amorphous SiO2 terminated by -OSi(CH₃)₃ at 2.1 nm⁻² and -OH at 2.1 nm⁻², etch step (*O)3Si(OH) + HF(g) + HF(g) → (*O)2SiF(OH) + *OH + HF(g) (HF breaking the Si-O back bond, with a second HF as the proton's relay), four-coordinate Si site, Si-O = 1.60/1.61/1.62/1.65 Å in the initial state, 1.60 Å bond dissociates, 1.45 nm² periodic cell
functional: HSE06-D3(BJ)//r2SCAN+rVV10 with a ωB97M-V cluster correction
remark: r2SCAN+rVV10 missed its lab check on barriers; a higher saddle may lie on the way; one patch of a glass that a learned potential made; one site of one small amorphous model
activation energy from the adsorbed state: 1.52 eV
saddle-point energy relative to the separated-reactant asymptote: 0.54 eV
reverse barrier from the adsorbed products: 0.44 eV

β-Si3N4(0001) with 6.0 NH2 and 6.0 NH per nm², reaction N-AlEt2* + N2H4 → N-AlEt(NHNH2)* + C2H6 (co-reactant's ligand exchange; following N-H* + AlEt3 → N-AlEt2* + C2H6; the grafted Al is bonded to one N and two NH2 of the surface), 1.50 nm² cell
functional: RPBE//r2SCAN+rVV10
remark: r2SCAN+rVV10 missed its lab check on barriers; a higher saddle may lie on the way
activation energy from the adsorbed state: 1.45 eV
saddle-point energy relative to the reactant asymptote: 1.40 eV
reverse barrier from the adsorbed products: 2.23 eV

adsorbate-free Si(111)-2×2 with adatoms, reaction Si3H8(g) → Si2H5* + SiH3* (dissociative adsorption; Si2H5 goes to the Si adatom and SiH3 to the Si rest atom) at an adatom and the nearest rest atom (bare Si and bare Si), in-plane supercell area of 1.54 nm²
functional: r2SCAN+rVV10
remark: this method missed its lab check on barriers
activation energy from the adsorbed state: 0.43 eV
saddle-point energy relative to the reactant asymptote: -0.07 eV
activation energy of the backward reaction: 2.14 eV
overall reaction barrier, taken as the largest uphill energy difference from any earlier to any later state: 0.43 eV

otherwise clean Ge(001)-2×1, reaction PHC(CH3)3* → PC(CH3)3* + H* (decomposition of an adsorbed fragment; the group's H moves to a surface Ge atom that is three or more bonds from its site, and its P atom bonds to a surface Ge atom that is two bonds from its site) at the two atoms of one dimer (Ge-PHC(CH3)3 and Ge-H), 2.56 nm² cell
functional: RPBE//r2SCAN+rVV10
remark: r2SCAN+rVV10 missed its lab check on barriers
ΔE‡: 1.14 eV
barrier for the reverse reaction: 0.79 eV